| Formula | Space group | System | Functional | Result |
|---|---|---|---|---|
| IrPt5 | C2/m | - | PBEsol | volume 14.9 Å3/atom |
| NbCo3Si5 | I-4m2 | - | r2SCAN+rVV10 | volume 13.3 Å3/atom |
| Ru3Ni2Cu | P4mm | -2.25% biaxial strain in the (001) plane | LAK | D(E) averaged from about 0.2 eV below to about 0.2 eV above E_F 1.151 states/eV per atom |
| ordered Rb0.4Na0.6Br | C2/m | - | rSCAN | computed electronic band gap 4.58 eV |